DFT results

RuIr3 (Pm-3m) was studied in r²SCAN, where its ρ equals 20.08 g/cm^3, its ΔE vs. competing phases equals 3 meV/atom, its cohesive energy of the solid equals 6.96 eV atom⁻¹ and its total density of states (TDOS) at EF equals 0.83 per eV per atom.

In2RuMoSe6 (P1) was studied in r2SCAN+rVV10, where its V/N equals 24.5 Å3/atom.

Ag2Zn3SiAs4 (P-1) was studied in r²SCAN, where its magnetization M equals 0.00 μ_B/atom.

MgBeTe2 (P4_12_12) was studied in r2SCAN+rVV10, where its theoretical smallest direct band-gap energy Eg,dir equals 2.71 eV.

BiTeS4 (C2) (no spin) was studied in r2SCAN+rVV10, where its V/N equals 26.1 Å3/atom.

The (001) surface of Ta4C3 (P4122) was studied in r²SCAN, where its work function equals 3.73 eV.

PrMn2Si2 (I4/mmm) was studied in r²SCAN, where its formation energy per atom equals -0.61 eV atom⁻¹.

Ti5Te6 (C2/c) was studied in r2SCAN+rVV10 (remark: the magnetic order is undecided), where its highest magnetic moment on any atom equals 1.10 μ_B, its magnetization equals 0.00 T and its unsigned degree of spin polarisation at EF equals 0.00 %.